Simulation summary

Calculations on CuVO3 (space group Im-3) with r2SCAN yield a bulk modulus of 242 GPa.